{"formula": "clean AlN(0001) 2x2, Al adatom model", "case": "neutral Sc atom on Al's site, 1.00 nm² cell", "xc": "r²SCAN+rVV10", "remark": "this method missed its lab check", "segregation energy from the fifth atomic layer to the top atomic layer (a site that bears an adatom) (negative if favourable) [eV]": -0.47, "segregation energy from the fifth atomic layer to the top atomic layer (a threefold site) (negative if favourable) [eV]": -1.78, "segregation energy from the fifth atomic layer to the third atomic layer (negative if favourable) [eV]": -0.05}
{"formula": "H-terminated AlN(0001)-(2×2) with N adatoms", "case": "neutral B atom on Al's site, 1.00 nm² cell", "xc": "ωB97M-V//r²SCAN+rVV10", "remark": "r2SCAN+rVV10 missed its lab check; includes a rearrangement of the surface; the dopant has lost some of that site's bonds", "segregation energy from the fifth atomic layer to the top atomic layer (a site that bears an adatom) (negative if favourable) [eV]": -0.12, "segregation energy from the fifth atomic layer to the third atomic layer (negative if favourable) [eV]": -0.24}
{"formula": "clean InN(0001) 2x2, In adatom model", "case": "neutral Be atom on In's site, 1.30 nm² cell", "xc": "RPBE//r²SCAN+rVV10", "remark": "r2SCAN+rVV10 missed its lab check; its electronic state is in doubt; the polar slab has an unscreened field; the reference's carrier lies at the surface, so it depends on that one's depth", "segregation energy from the fifth atomic layer to the top atomic layer (a site that bears an adatom) (negative if favourable) [eV]": -1.25, "segregation energy from the fifth atomic layer to the top atomic layer (a threefold site) (negative if favourable) [eV]": -1.21, "segregation energy from the fifth atomic layer to the third atomic layer (negative if favourable) [eV]": -0.27}